Calculated properties

NbAu2 in No. 191 by PBEsol+DMFT => largest lasting moment of a d shell in the paramagnet 0.119 μB, largest instantaneous moment of a d shell 1.775 μB
TiCo2Pt in No. 123, neutral Co-on-Pt antisite (Co_Pt), 32-atom simulation cell by DFT (r2SCAN) => mean outward shift of the defect site's first shell of neighbours -0.043 Å, largest shift of a host atom 0.051 Å